At the DFT-r2SCAN level, hexagonal ordered Hg0.5Zn0.5Se (#186) shows a D_calc of 6.779 g cm⁻³, an average nearest-neighbor distance of 2.509 Å, an a-axis lattice constant of 4.169 Å, a c lattice constant of 13.80 Å and a mean Se-site bond distance (CN = 4) of 2.569 Å.

At the DFT-PBEsol level, NbTaV2Si4 (Pmmm) shows an a-axis lattice constant of 3.352 Å, a b lattice parameter of 4.437 Å, a c lattice constant of 7.576 Å, a D_calc of 7.192 g cm⁻³, an average nearest-neighbor distance of 2.506 Å and a distance from vanadium to the closest atom in its first coordination shell of 2.480 Å.